{"formula": "NiTi₃S₆", "sg": "R3̄", "case": "ε_[11̄00] = +3%, uniaxial", "xc": "DFT (r2SCAN)", "density of states N(E) averaged over approximately EF ± 0.2 eV [states/eV per atom]": 0.349, "E(ε) − E(0) [meV/atom]": 6.402, "uniaxial stress (tension positive) [GPa]": 4.166}
{"formula": "Ti3WRu3Co", "sg": "P4mm", "xc": "DFT (PBEsol)", "density of states N(E) averaged over approximately EF ± 0.2 eV [states/eV per atom]": 0.610, "spin polarization near EF [%]": -9.98, "largest local magnetic moment (spin contribution) [Bohr magnetons]": 1.269, "magnetocrystalline anisotropy energy (positive for an easy axis) [meV/atom]": 0.051, "MAE density (easy axis if positive) [MJ/m³]": 0.587, "orbital magnetic moment of the most magnetic element [Bohr magnetons]": 0.081}
{"formula": "AlCu₂Co₂Ir", "sg": "Imm2", "xc": "HSEsol", "density of states N(E) averaged over approximately EF ± 0.2 eV [states/eV per atom]": 0.302, "spin polarization near EF [%]": -14.01, "largest local magnetic moment (spin contribution) [Bohr magnetons]": 2.176}
{"formula": "AgZr₂Hf", "sg": "P4/mmm", "case": "+1% biaxial strain parallel to (110)", "xc": "LAK", "density of states N(E) averaged over approximately EF ± 0.2 eV [states/eV per atom]": 0.765, "Fermi velocity averaged over the Fermi surface [10⁵ m/s]": 2.760}
{"formula": "AuAgPd₈", "sg": "P2/m", "xc": "DFT (PBEsol)", "density of states N(E) averaged over approximately EF ± 0.2 eV [states/eV per atom]": 1.724, "VRH shear modulus G [GPa]": 50.82, "Young's modulus (Voigt–Reuss–Hill average) [GPa]": 140.1, "Hill-averaged Poisson ratio": 0.378, "longitudinal wave speed cL in a polycrystal [km/s]": 4.499, "isotropic aggregate VS [km/s]": 1.991}
{"formula": "IrBa₂O₆", "sg": "Fm3̄m", "case": "+3% biaxial strain parallel to (110)", "xc": "hybrid DFT (HSE06)", "remark": "doubtful: the cells may be in different spin or electronic states, so their differences needn't come from the stated change", "density of states N(E) averaged over approximately EF ± 0.2 eV [states/eV per atom]": 0.448, "E(ε) − E(0) [meV/atom]": 6.370, "average in-plane stress (σxx + σyy)/2 (tensile > 0) [GPa]": 2.346}
{"formula": "Cd₅ZrSc₄", "sg": "P4/mmm", "xc": "r2SCAN+D3(BJ)", "density of states N(E) averaged over approximately EF ± 0.2 eV [states/eV per atom]": 0.880}
{"formula": "SnZrSe₂Te₂", "sg": "P2/m", "case": "keeping the TiSnSe₂Te₂ lattice", "xc": "rVV10", "density of states N(E) averaged over approximately EF ± 0.2 eV [states/eV per atom]": 0.492, "VRH shear modulus G [GPa]": 13.11, "Young's modulus (Voigt–Reuss–Hill average) [GPa]": 36.01, "Hill-averaged Poisson ratio": 0.374}
{"formula": "Hf₃LiO₆", "sg": "Cm", "case": "keeping the LiTi₃O₆ lattice", "xc": "AM05", "density of states N(E) averaged over approximately EF ± 0.2 eV [states/eV per atom]": 0.192}
{"formula": "Mo₅Ta₂", "sg": "C2/m", "case": "keeping the V₂Mo₅ lattice", "xc": "r2SCAN+rVV10", "density of states N(E) averaged over approximately EF ± 0.2 eV [states/eV per atom]": 0.461}
{"formula": "A15 AlNb₃", "xc": "MS1", "density of states N(E) averaged over approximately EF ± 0.2 eV [states/eV per atom]": 1.498}
{"formula": "CoIr₂Zr₄", "sg": "R3̄m", "xc": "TM", "density of states N(E) averaged over approximately EF ± 0.2 eV [states/eV per atom]": 0.611, "spin polarization near EF [%]": 25.45, "largest local magnetic moment (spin contribution) [Bohr magnetons]": 1.226}